DFT results

amorphous TiO2 with 4.1 OH per nm², tricarbonyl(1,3-cyclohexadiene)ruthenium adsorbed, 1.46 nm² cell | r2SCAN+rVV10 (remark: one patch of a glass that a learned potential made) | change in the surface-normal dipole moment per cell on adsorption, positive if its positive end is on the vacuum side: -0.13 e Å | zero-point energy correction to the adsorption energy: 0.02 eV | adsorption entropy ΔS_ads at 250 °C and 1 bar, harmonic approximation: -194 J/(mol K)
amorphous SiO2 with 4.1 OH per nm², TiI4 adsorbed, 1.45 nm² cell | r2SCAN+rVV10 (remark: one patch of a glass that a learned potential made; the slab has a lower form) | change in the surface-normal dipole moment per cell on adsorption, positive if its positive end is on the vacuum side: -0.41 e Å | zero-point energy correction to the adsorption energy: 0.00 eV | adsorption entropy ΔS_ads at 250 °C and 1 bar, harmonic approximation: -201 J/(mol K)
bare W(110), ethanol adsorbed, 1.13 nm² cell | r2SCAN+rVV10 | change in the surface-normal dipole moment per cell on adsorption, positive if its positive end is on the vacuum side: 0.63 e Å | work function change upon adsorption: -1.01 eV | zero-point energy correction to the adsorption energy: 0.03 eV | adsorption entropy ΔS_ads at 250 °C and 1 bar, harmonic approximation: -154 J/(mol K)
amorphous Al2O3 with 7.2 OH per nm², B2H6 adsorbed, 1.11 nm² cell | r2SCAN+rVV10 (remark: includes a surface proton's move; one patch of a glass that a learned potential made; the slab has a lower form) | change in the surface-normal dipole moment per cell on adsorption, positive if its positive end is on the vacuum side: -0.09 e Å | zero-point energy correction to the adsorption energy: 0.05 eV | adsorption entropy ΔS_ads at 250 °C and 1 bar, harmonic approximation: -128 J/(mol K)
amorphous Si3N4 with 4.3 NH2 and 4.3 NH per nm², 1,2-ethanedithiol adsorbed, 1.16 nm² cell | r2SCAN+rVV10 (remark: one patch of a glass that a learned potential made; the slab has a lower form) | change in the surface-normal dipole moment per cell on adsorption, positive if its positive end is on the vacuum side: -0.33 e Å | zero-point energy correction to the adsorption energy: 0.03 eV | adsorption entropy ΔS_ads at 250 °C and 1 bar, harmonic approximation: -159 J/(mol K)
bare TiN(100), pentakis(dimethylamido)tantalum adsorbed, 1.16 nm² cell | r2SCAN+rVV10 (remark: crowded by its periodic images) | change in the surface-normal dipole moment per cell on adsorption, positive if its positive end is on the vacuum side: 0.11 e Å | work function change upon adsorption: -0.21 eV | zero-point energy correction to the adsorption energy: 0.15 eV | adsorption entropy ΔS_ads at 250 °C and 1 bar, harmonic approximation: -304 J/(mol K)
OH-terminated amorphous HfO2 (6.7 OH nm⁻²), H2O adsorbed on a full inhibitor layer of pyrrole (bound by pyrrole + OH* → C4H4N* + H2O; 3.3 per nm²), 1.19 nm² cell | r2SCAN+rVV10 (remark: one patch of a glass that a learned potential made) | change in the surface-normal dipole moment per cell on adsorption, positive if its positive end is on the vacuum side: 0.25 e Å | zero-point energy correction to the adsorption energy: 0.11 eV | adsorption entropy ΔS_ads at 250 °C and 1 bar, harmonic approximation: -151 J/(mol K)
bare Ru(0001) surface, (tert-butyl)(dimethylamino)dimethylsilane adsorbed, 1.01 nm² cell | r2SCAN+rVV10 | change in the surface-normal dipole moment per cell on adsorption, positive if its positive end is on the vacuum side: 0.92 e Å | work function change upon adsorption: -1.68 eV | zero-point energy correction to the adsorption energy: -0.01 eV | adsorption entropy ΔS_ads at 250 °C and 1 bar, harmonic approximation: -226 J/(mol K)